First-principles data

1. initial complex of ScH2Br with BH3 on the gas-phase ligand-exchange pathway to ScH3 + BH2Br, spin multiplicity 1: ωB97M-V//ωB97X-D3(BJ) (remark: not checked against measurements) enthalpy at 298 K relative to the separated reactants -241.8 kJ/mol
2. Ta2O5 (amorphous, 4.7 surface OH per nm²), Hf atom (in C7H12HfNO; bonded to N, O and 5 C, and to 2 O of the surface) of the adsorbed product of the step O-Hf(C5H5)(NMe2)2* + H2O → O-Hf(C5H5)(NMe2)(OH)* + HNMe2 (earlier: HfCp(NMe2)3 binds at O-H and loses NMe2 as HNMe2), areal coverage of 0.79 per square nanometer: HSE06 ΔSCF on r2SCAN+rVV10 geometries (remark: not checked against measurements; one small patch, and a learned potential made the glass; the surface is metastable, as it has a lower form; the product may have lower forms; less sure for a transition metal in a compound) core-level Hf 4f7/2 binding-energy shift (relative to Hf bonded to 3 N and 5 C in gaseous HfCp(NMe2)3) 0.69 eV
3. a-Al2O3 with an areal fluorine density of 7.2×10¹⁴ cm⁻², ligand transfer F* + NbCl5 → Cl* + NbFCl4, which hands Cl to a top Al atom (originally bonded to 2 O and 2 F), A = 1.11 nm² per surface cell: RPBE//r2SCAN+rVV10 (remark: r2SCAN+rVV10 missed its lab check on barriers; a higher saddle may lie on the way; one patch of a glass that a learned potential made; the surface is metastable, as it has a lower form) activation barrier (from the adsorbed state) 0.60 eV, transition-state energy (relative to the separated reactants) 0.55 eV, reverse barrier (from the adsorbed products) 0.07 eV, overall barrier (largest rise from any state to a later one, desorption included) 0.60 eV
4. indium(III) phosphide (InP) (space group F-43m), Ge substituting for In at the P core of a 90° Shockley partial, Burgers vector 1/6⟨112⟩, line along ⟨110⟩, glide plane (111), core structure: glide set, with the double-period reconstruction, one defect per 16.7 Å of line: DFT (r2SCAN) distance from Ge to its nearest atom (in the bulk, charge +1) 2.38 Å, Löwdin charge of Ge (in the bulk, charge +1) 0.35 e
5. a-InGaZnO (In:Ga:Zn = 1:1:2), O atom (neighbours Ga at 1.83 Å (which has 4 O), Zn at 1.89 Å (3 O), In at 2.11 Å (5 O); 3.67 Å from the defect) at an O vacancy (charge +2; the missing O was bonded to 1 In and 2 Zn; nearest metals Zn at 2.0 Å, Zn at 2.4 Å, In at 2.7 Å, Ga at 3.1 Å and Ga at 3.5 Å): HSE06 ΔSCF on r2SCAN geometries (remark: not checked against measurements; a learned potential made the glass; without the cell's charged background, about 0.2 eV higher per unit of positive charge) core-level O 1s binding-energy shift (relative to its element's mean in the defect-free film) 0.39 eV
6. zinc(II) selenide (ZnSe), Se self-interstitial (Se(i)), ground-state configuration in each charge state: DD-r2SCAN (remark: not checked against measurements) transition level above valence band (+1/0) 0.54 eV, pressure coefficient of the transition level's height above the valence band (+1/0) -23 meV/GPa, pressure coefficient of the transition level's depth below the conduction band (+1/0) 93 meV/GPa
7. PF3/NiSi(010) (Ni/Si-terminated, axis convention b < a < c): detailed balance with unit sticking on r2SCAN+rVV10//rev-vdW-DF2 (remark: the same calculation in rev-vdW-DF2 missed its lab check on binding energies) log10 of the desorption rate constant in s⁻¹ (200 °C) 3.2, log10 of the desorption rate constant in s⁻¹ (300 °C) 5.5, log10 of the desorption rate constant in s⁻¹ (400 °C) 7.0
8. Pca2₁ ZrO2 with Mg on 6.25% and Nb on 12.5% of the cation sites, no applied stress, one SQS realization with cell contents Zr26Nb4Mg2O64: hybrid DFT (HSE06) (remark: not checked against measurements) Hill bulk modulus 175 GPa, Hill shear modulus 97 GPa
9. bixbyite In2O3 (space group Ia-3), Sc on In's site, C2-symmetric In site, charge +2: DFT (r2SCAN) distance from Sc to O (the 2 nearest O) 2.08 Å, stretching force constant between Sc and O (the 2 nearest O) 5.9 eV/Å², distance from Sc to O (the 3rd to 4th nearest O) 2.10 Å, stretching force constant between Sc and O (the 3rd to 4th nearest O) 4.2 eV/Å², distance from Sc to O (the 5th to 6th nearest O) 2.11 Å, stretching force constant between Sc and O (the 5th to 6th nearest O) 6.2 eV/Å²
10. amorphous MgSiO3, one triplet O2 molecule, at one cell's bottleneck, in a ring of 3 Mg, 2 Si and 5 O atoms, centred 1.54 Å from the nearest atom of the undisturbed glass, closest contact O to Mg 1.97 Å, at the transition state: r2SCAN+rVV10 (remark: a learned potential made the glass; bonds of the glass change; the search can miss sites where the gas takes an electron or reacts; the gas is partly an ion, which semilocal DFT favours; a lower path may be missing) Bader charge of the molecule -0.37 e, share of the free molecule's spin that stays on it 0.82, bond length in the molecule 1.265 Å, largest displacement of an atom of the glass 0.97 Å, strain energy of the glass 1.52 eV
11. CH3N on the Al-terminated (110) surface of D0₂₃ ZrAl3: rev-vdW-DF2 (remark: this method missed its lab check) formation energy (against CH4(g), NH3(g) and H2(g)) -0.11 eV
12. bare Si(100), with buckled dimers (p(2×2)), Cl atom (bonded to Si of the surface) of reacted MoO2Cl2 (split into ClMoO2 (on Si) and Cl (on Si)), coverage 0.85 per nm²: r2SCAN ΔSCF on r2SCAN+rVV10 geometries (remark: its lab check passed, but had no case like this; other products may be lower) core-level Cl 2p3/2 binding energy (from the vacuum level of the adsorbate-free surface, calibrated to one measured line) 204.11 eV
13. β-gallia, Pb-for-Ga substitution (PbGa), charge 0, spin 1/2, on the Ga site with 6 O at a mean 2.00 Å, about Cs symmetry, nucleus: O with 2 Ga at 1.83 to 1.93 Å and 1 Pb at 2.20 Å, 2.2 Å from the atom with the most spin, mean of 2 alike: r2SCAN on HSE06 geometries (remark: this charge is never the stable one; in a test radical the isotropic part was over 25% off the all-electron value) isotropic ¹⁷O hyperfine coupling a -86.8 MHz, axial ¹⁷O hyperfine coupling b (A∥ = a + 2b) -23.1 MHz
14. a single W adatom on two layers of pseudomorphic Re on Ru(0001): r2SCAN+rVV10 (remark: the added element's arrangement is assumed) distance to the nearest Re atom (at its lowest site) 2.42 Å, height above the clean surface's outermost atom (at its lowest site) 1.91 Å, Bader charge (at its lowest site) 0.23 e, magnitude of its Hirshfeld spin moment (at its lowest site) 0.00 μB, energy in the hcp hollow less that in the fcc hollow -0.310 eV
15. germanium (Ge), In–vacancy pair (InGe–VGe), at the measured lattice, charge 0, spin 1/2, about C2h symmetry, nucleus: Ge with 4 Ge at 2.45 to 2.49 Å, 2.49 Å from the atom with the most spin, mean of 2 alike: hybrid DFT (HSE06) (remark: probably depends on the cell's size; sensitive to the k-mesh) net spin on the atom (in its Voronoi cell) 0.013 electrons, net s spin on the atom (in its PAW sphere) 0.002 electrons, net p spin on the atom (in its PAW sphere) 0.002 electrons, net d spin on the atom (in its PAW sphere) 0.001 electrons
16. CuAu-I ordered InGaAs2 (space group P-4m2), Be on Ga's site next to a vacancy of As, In and Ga in alternate (001) planes (the real alloy is mostly random), charge 0, atom: Be with 3 As at 2.21 to 2.23 Å, part of the defect: HSE06 ΔSCF on r2SCAN geometries (remark: such values missed their lab check, which had only other elements; one k-point can split like atoms by about 0.3 eV) core-level Be 1s binding-energy shift (relative to Be on Ga's site at charge -1) 0.59 eV
17. a free-standing (001) film of 6 cation layers cut from monoclinic (P21/c) HfO2, 2×1 cell, bare, doped with 1 La for Hf and 1 F for O per 53 Å² cell, dopants in the outermost cation layer: r2SCAN on r2SCAN+rVV10 geometries (remark: the same calculation in r2SCAN+rVV10 missed its lab check) segregation energy from the film's middle (negative if favorable) -3.105 eV per La
18. gas-phase silylation Ni(tmeda)Cl2 + SiH2Cl2 → Ni(SiHCl2)(tmeda)Cl + HCl, tmeda: tetramethylethylenediamine: ωB97M-V//ωB97X-D3(BJ) (ωB97X-V for some structures) Eckart tunneling factor at the highest transition state (100 °C, triplet path) 1, Eckart tunneling factor at the highest transition state (200 °C, triplet path) 1, Eckart tunneling factor at the highest transition state (300 °C, triplet path) 1, Eckart tunneling factor at the highest transition state (400 °C, triplet path) 1
19. nitrided SiO2 on the polar faces of 4H-SiC, interstitial H (charge +1; at the interface at the C face (000-1) of 4H-SiC; nearest its centre are H at 0.0 Å, N at 1.0 Å and O at 2.0 Å) in a stack: PBEsol on HSE06 geometries (remark: atoms' shifts narrowly missed their lab check; one small model of the interface) initial-state N 1s binding-energy shift caused by the defect (one atom 1.0 Å from the defect's centre) 2.20 eV, initial-state O 1s binding-energy shift caused by the defect (one atom 2.0 Å from the defect's centre) 0.84 eV, initial-state O 1s binding-energy shift caused by the defect (one atom 2.3 Å from the defect's centre) 0.68 eV, initial-state Si 2p binding-energy shift caused by the defect (one atom 2.3 Å from the defect's centre) 0.74 eV, initial-state Si 2p binding-energy shift caused by the defect (one atom 2.4 Å from the defect's centre, the lower in value of 2 sorts there) 0.67 eV, initial-state Si 2p binding-energy shift caused by the defect (one atom 2.4 Å from the defect's centre, the higher in value of 2 sorts there) 0.78 eV
20. Mo(110) surface with a 1/2 ML (2×1) oxygen overlayer in threefold sites, N atom (in C4H10N; bonded to 2 C, and to 2 Mo of the surface) of reacted Hf(NEt2)4 (split into C12H30HfN3 (on O) and C4H10N (on Mo)), areal coverage of 0.55 per square nanometer: RPBE ΔSCF on r2SCAN+rVV10 geometries (remark: its lab check passed, but had no case like this; other products may be lower) core-level N 1s binding energy (from the Fermi level, calibrated to one measured line) 398.08 eV
21. amorphous ternary oxide containing gallium and zinc in a mole ratio of 1 to 2, Zn atom (bonded to 4 O; 3.59 Å from the defect) at an O vacancy holding one H (charge -1; as H on metal; the missing O was bonded to 1 Ga and 3 Zn; nearest metals Zn at 1.8 Å, Zn at 1.9 Å, Zn at 1.9 Å, Ga at 2.3 Å and Zn at 3.2 Å): LAK on r2SCAN geometries (remark: such values missed their lab check; a learned potential made the glass; metals trap two of the electrons, and in HSE06 such forms are almost never as stable as charge +1; the sign means little, as η is near 1) quadrupole coupling C_Q of ⁶⁷Zn 35.1 MHz
22. ScF3(100) at its sixfold site, reaction Sc* + 3 F* + 2 Si(CH3)3(OCH3)(g) → Sc vacancy + ScF(OCH3)2(g) + 2 SiF(CH3)3(g) at a top Sc atom (originally bonded to 6 F), 1.62 nm² cell: r2SCAN+rVV10 (remark: this method missed its lab check on which materials etch; includes a rearrangement of the surface; the vacancy's form may be peculiar to r2SCAN+rVV10) overall reaction energy per atom removed 4.52 eV
23. amorphous In-Ga-Zn oxide (In:Ga:Zn = 3:1:1), O atom (neighbours Ga at 1.88 Å (which has 4 O), In at 2.16 Å (5 O), In at 2.19 Å (3 O), In at 2.40 Å (6 O); 2.51 Å from the defect) at an O vacancy holding two H (charge 0; as two H on metals; the missing O was bonded to 2 In and 1 Ga; nearest metals In at 1.8 Å, Ga at 2.0 Å, In at 2.9 Å, Zn at 3.1 Å and In at 3.3 Å): HSE06 on r2SCAN geometries (remark: such values missed their lab check; a learned potential made the glass; includes a lasting rearrangement of the glass; the sign means little, as η is near 1) quadrupole coupling C_Q of ¹⁷O 2.24 MHz, field-gradient asymmetry η 0.96
24. N diffusion along the coincidence interface of W(001) with TiN(001), 8:9 heterointerface supercell, azimuthal angle 45°, misfit strain of -0.2% and -0.2% accommodated in TiN: RPBE (remark: the same calculation in r2SCAN missed its lab check; an idealized interface) energy of the interstitial N above the most stable state of N there 0.00 eV
25. clean anatase TiO2(101), N atom (bonded to 2 C and Si) of intact adsorbed SiH(NMe2)3, areal coverage of 0.86 per square nanometer: r2SCAN+rVV10 (remark: at best metastable, as a reacted form is lower) bond length N-C 1.45 Å, bond length N-Si 1.70 Å, height above the adsorbate-free surface's top heavy atom 2.9 Å
26. bare Cu2O(111) surface, reaction Cu* + TaCl5(g) → [1 Ta in Cu's place, with 4 Cl adsorbed]* + CuCl(g) at a top Cu atom (originally bonded to 1 O), A = 1.24 nm² per surface cell: RPBE//r2SCAN+rVV10 (remark: not checked against measurements; a state may be metastable; another spin state is close in energy; its electronic state is in doubt; the new atom lies far from the old one's site) reaction energy of the conversion -0.87 eV
27. Ge4SeS3 (space group P-1), Ta on Ge's site, an ordered alloy, on the 2i site with 3 S neighbours at a mean 2.44 Å: r2SCAN+rVV10 with HSE06 band edges (remark: spin-orbit coupling matters here, and is left out; less sure for a partly filled d or f shell) transition level above valence band (+2/+1) 0.39 eV, transition level below conduction band (+2/+1) 1.23 eV, transition level above valence band (+1/0) 0.70 eV, transition level below conduction band (+1/0) 0.92 eV, transition level above valence band (0/-1) 1.03 eV, transition level below conduction band (0/-1) 0.58 eV
28. reaction 1/2 [Cu(Me-amd)]2(g) + Zn(C2H5)2(g) → Cu(s) + Zn(Me-amd)(C2H5)(g) + 1/2 C2H4(g) + 1/2 C2H6(g), Me-amd: N,N'-dimethylacetamidinate: rev-vdW-DF2 (remark: this method missed its lab check, putting depositions too far uphill) electronic reaction energy -0.80 eV, reaction free energy with each gas at 1 bar (200 °C) -1.28 eV, reaction free energy with each gas at 1 bar (300 °C) -1.38 eV, reaction free energy with each gas at 1 bar (400 °C) -1.48 eV
29. amorphous Ga-Zn oxide (Ga:Zn = 2:1), Ga atom (with a share of the trapped electrons; neighbours O at 1.88, 1.93 and 1.95 Å; nearest metal Zn at 2.42 Å; 2.78 Å from the defect) at interstitial H (charge -1; as a hydroxyl; nearest metals Ga at 2.4 Å, Ga at 2.6 Å, Ga at 2.8 Å, Ga at 2.9 Å and Ga at 3.1 Å): LAK ΔSCF on r2SCAN geometries (remark: not checked against measurements; a learned potential made the glass; metals trap two of the electrons; without the cell's charged background, about 0.2 eV higher per unit of positive charge) core-level Ga 2p binding-energy shift (relative to its element's mean in the defect-free film) -1.07 eV
30. Ir(CH2CHCH2)3* dissociation to Ir(CH2CHCH2)2(CH2CCH2)* + H* on O/Ir(111) with 5.0 O atoms/nm², lateral cell area: 1.61 nm²: harmonic transition-state theory on RPBE//rev-vdW-DF2 (remark: may be too fast, as any rise to the separated fragments isn't counted; the reactant is unbound in this method, so this means little) log10 of the forward rate constant in s⁻¹ (200 °C) 9.0, log10 of the forward rate constant in s⁻¹ (300 °C) 9.8, log10 of the forward rate constant in s⁻¹ (400 °C) 10.3
31. amorphous ternary oxide containing indium and gallium in a mole ratio of 3 to 1, In atom (with a share of the trapped electrons; neighbours O at 2.19, 2.24, 2.27, 2.58 and 2.64 Å; nearest metal In at 3.08 Å; 1.48 Å from the defect) at an O vacancy (charge 0; the missing O was bonded to 3 In and 1 Ga; nearest metals In at 1.5 Å, In at 2.4 Å, Ga at 2.5 Å, In at 2.6 Å and In at 2.8 Å): LAK ΔSCF on r2SCAN geometries (remark: not checked against measurements; a learned potential made the glass; it may ionize in a larger cell; includes a lasting rearrangement of the glass) core-level In 3d binding-energy shift (relative to its element's mean in the defect-free film) -0.57 eV
32. (Mg, W)-codoped w-GaN with Mg on 12.5% and W on 4.17% of cation sites, no applied stress, one SQS realization with cell contents Ga40Mg6W2N48: DFT-LDA (remark: not checked against measurements) electromechanical coupling kt² 2.9 %